[scalar-relativistic LDA] isolated neutral V–Os diatomic system, collision: head-on, energy: CM frame, electronic state: lowest found (remark: not checked against measurements; lacks spin-orbit coupling, which matters here): distance of closest approach at 1 eV = 1.466 Å, distance of closest approach at 3 eV = 1.435 Å, distance of closest approach at 10 eV = 1.357 Å, distance of closest approach at 30 eV = 1.229 Å, distance of closest approach at 100 eV = 1.035 Å
[scalar-relativistic PBE0] an isolated pair of neutral O and Ag atoms, lowest electronic state found, head-on collision, by centre-of-mass energy (remark: not checked against measurements): distance of closest approach at 1 eV = 1.541 Å, distance of closest approach at 3 eV = 1.456 Å, distance of closest approach at 10 eV = 1.295 Å, distance of closest approach at 30 eV = 1.101 Å, distance of closest approach at 100 eV = 0.861 Å, distance of closest approach at 300 eV = 0.654 Å
[scalar-relativistic LDA] isolated neutral N–Hf diatomic system, collision: head-on, energy: CM frame, electronic state: lowest found (remark: not checked against measurements; lacks spin-orbit coupling, which matters here): distance of closest approach at 1 eV = 1.293 Å, distance of closest approach at 3 eV = 1.260 Å, distance of closest approach at 10 eV = 1.174 Å, distance of closest approach at 30 eV = 1.036 Å, distance of closest approach at 100 eV = 0.842 Å
[scalar-relativistic PBE0] isolated neutral Se–In diatomic system, collision: head-on, energy: CM frame, electronic state: lowest found (remark: not checked against measurements): distance of closest approach at 1000 eV = 0.658 Å, distance of closest approach at 3000 eV = 0.4678 Å
[scalar-relativistic r2SCAN] isolated neutral P–Cu diatomic system, collision: head-on, energy: CM frame, electronic state: lowest found (remark: not checked against measurements): distance of closest approach at 1 eV = 1.582 Å, distance of closest approach at 3 eV = 1.504 Å, distance of closest approach at 10 eV = 1.341 Å, distance of closest approach at 30 eV = 1.130 Å, distance of closest approach at 100 eV = 0.883 Å, distance of closest approach at 300 eV = 0.685 Å
[scalar-relativistic MP2] an isolated pair of neutral H and V atoms, lowest electronic state found, head-on collision, by centre-of-mass energy (remark: not checked against measurements): distance of closest approach at 1000 eV = 0.1443 Å, distance of closest approach at 3000 eV = 0.0697 Å
[scalar-relativistic Hartree-Fock] isolated neutral C–Ta diatomic system, collision: head-on, energy: CM frame, electronic state: lowest found (remark: not checked against measurements): distance of closest approach at 300 eV = 0.639 Å, distance of closest approach at 1000 eV = 0.4375 Å, distance of closest approach at 3000 eV = 0.2902 Å
[scalar-relativistic MP2] free pair of neutral nickel atoms, collision: head-on, energy: CM frame, electronic state: lowest found (remark: not checked against measurements; less sure, as one determinant describes the pair poorly; far from CCSD(T), as second order isn't enough): distance of closest approach at 1 eV = 1.518 Å
[scalar-relativistic Hartree-Fock] isolated neutral Cu–Pd diatomic system, collision: head-on, energy: CM frame, electronic state: lowest found (remark: not checked against measurements): distance of closest approach at 1 eV = 1.972 Å, distance of closest approach at 3 eV = 1.805 Å, distance of closest approach at 10 eV = 1.575 Å, distance of closest approach at 30 eV = 1.340 Å, distance of closest approach at 100 eV = 1.068 Å, distance of closest approach at 300 eV = 0.831 Å
[scalar-relativistic CCSD(T)] an isolated pair of neutral K and Pb atoms, lowest electronic state found, head-on collision, by centre-of-mass energy (remark: not checked against measurements; lacks spin-orbit coupling, which matters here): distance of closest approach at 1 eV = 2.371 Å, distance of closest approach at 3 eV = 2.169 Å, distance of closest approach at 10 eV = 1.828 Å, distance of closest approach at 30 eV = 1.506 Å, distance of closest approach at 100 eV = 1.169 Å
[scalar-relativistic MP2] isolated neutral P–Sn diatomic system, collision: head-on, energy: CM frame, electronic state: lowest found (remark: not checked against measurements): distance of closest approach at 1000 eV = 0.561 Å, distance of closest approach at 3000 eV = 0.3793 Å
[scalar-relativistic PBE0] isolated neutral Be–Sr diatomic system, collision: head-on, energy: CM frame, electronic state: lowest found (remark: not checked against measurements): distance of closest approach at 1000 eV = 0.3439 Å, distance of closest approach at 3000 eV = 0.2009 Å
[scalar-relativistic PBE0] isolated neutral Kr–Te diatomic system, collision: head-on, energy: CM frame, electronic state: lowest found (remark: not checked against measurements): distance of closest approach at 1000 eV = 0.689 Å, distance of closest approach at 3000 eV = 0.483 Å
[scalar-relativistic Hartree-Fock] isolated neutral Ne–Y diatomic system, collision: head-on, energy: CM frame, electronic state: lowest found (remark: not checked against measurements): distance of closest approach at 1 eV = 2.137 Å, distance of closest approach at 3 eV = 1.807 Å, distance of closest approach at 10 eV = 1.502 Å, distance of closest approach at 30 eV = 1.220 Å, distance of closest approach at 100 eV = 0.910 Å, distance of closest approach at 300 eV = 0.684 Å
[scalar-relativistic CCSD(T)] isolated neutral Sr–Tl diatomic system, collision: head-on, energy: CM frame, electronic state: lowest found (remark: not checked against measurements; lacks spin-orbit coupling, which matters here): distance of closest approach at 1 eV = 2.595 Å, distance of closest approach at 3 eV = 2.282 Å, distance of closest approach at 10 eV = 1.920 Å, distance of closest approach at 30 eV = 1.587 Å, distance of closest approach at 100 eV = 1.249 Å
[scalar-relativistic ωB97M-V] free pair of neutral chromium atoms, collision: head-on, energy: CM frame, electronic state: lowest found (remark: not checked against measurements): distance of closest approach at 1 eV = 1.608 Å, distance of closest approach at 3 eV = 1.431 Å, distance of closest approach at 10 eV = 1.244 Å, distance of closest approach at 30 eV = 1.076 Å, distance of closest approach at 100 eV = 0.871 Å, distance of closest approach at 300 eV = 0.686 Å